rev-vdW-DF2 run on CHCC(O)CHCCC adsorbed on Ir(211) finished: minimum adsorbate–surface C–Ir distance = 2.01 angstrom, length of the longest C-C bond within the adsorbed species = 1.52 angstrom, C–O bond length in the adsorbate = 1.22 angstrom
rev-vdW-DF2 run on CCCC adsorbed on Al/Ir-terminated IrAl(110) finished: minimum adsorbate–surface C–Ir distance = 2.03 angstrom, minimum adsorbate–surface C–Al distance = 2.12 angstrom, length of the longest C-C bond within the adsorbed species = 1.40 angstrom